Calculated properties

## CdSiN2 in I-42d, P = 10 GPa
PBEsol results
calculated smallest direct gap: 2.559 eV

## Rb2ZrF4Cl2 in C2/m
PBEsol results
calculated smallest direct gap: 5.156 eV

## Pt2P3N in P21
PBE0 results
calculated smallest direct gap: 2.040 eV

## BiAsTe3 in Cm
M05-2X results
calculated smallest direct gap: 2.548 eV